Within DFT (r2SCAN), V8Cr (I4/mmm) is found to have a net moment of 0.00 μB/atom.
Hf₂S₃ (C2/m) was studied in DFT (r2SCAN), where its energy of formation equals -1.76 eV/atom.
La₂SnTe (I4₁/amd) was studied in DFT (r2SCAN), where its bulk modulus equals 51 GPa.
Within r²SCAN+U, Fe₁₀O₁₁ (P1̄) is found to have a volume of 10.4 Å³/atom.
Within r²SCAN+DMFT at 600 K with a fixed double counting, HfFe₃Co₈Ga₄ (R3̄m) is found to have a magnetic ions' share of the states at the poorer edge of the gap by DMFT, taken as 0 if there is no gap or a wide band sets it of 0.00 % and a mean lasting moment of the Fe atoms by DMFT of 2.61 μB.
Within DFT (r2SCAN), a (110)-oriented Zr₃TaSi₂ surface (Fmm2) is found to have a surface energy of 2.32 J/m2.
a (100)-oriented NaCl-type CdSe surface was studied in DFT (r2SCAN), where its surface energy equals 0.33 J/m2.
Within r²SCAN+rVV10, MnFe₂B₄ (Immm) is found to have a net moment of 0.00 μB/atom.
Sr(SH)I (P2₁/m) was studied in r²SCAN+rVV10, where its net moment equals 0.00 μB/atom.
Tl₄Sn (R3̄m) was studied in r²SCAN+rVV10, where its shear modulus equals 5.3 GPa and its Young's modulus equals 15 GPa.
Within r²SCAN+rVV10, a (110)-oriented PdSbO₄ surface (I4₁md) is found to have a work function of 6.94 eV.
Within DFT (r2SCAN), a (101̄1)-oriented ThNi₂H₆ surface (P6/mmm) (NM calculation) is found to have a surface energy of 0.91 J/m2.